{"compound": "Co4 Fe1 Mn1 Ti2", "space_group": "P4mm", "method": "r²SCAN", "volumetric mass density [g/cm³]": 7.35, "energy above the lowest-energy combination of other phases [meV atom⁻¹]": 35, "cohesive energy (E_coh) [eV atom⁻¹]": 4.84, "DOS(EF) [per eV per atom]": 0.32}
{"compound": "Heusler MgPd₂Sb", "method": "GGA-PBE", "net magnetization [μB/atom]": 0.00}
{"compound": "Eu1 Ir2 La3 Si6", "space_group": "P6/mmm", "method": "r²SCAN", "modulus of elasticity in shear [GPa]": 63, "Young's modulus [GPa]": 155}
{"compound": "As1 Ni3 Sc2", "space_group": "P6₃/mmc", "method": "GGA-PBE", "net magnetization [μB/atom]": 0.00}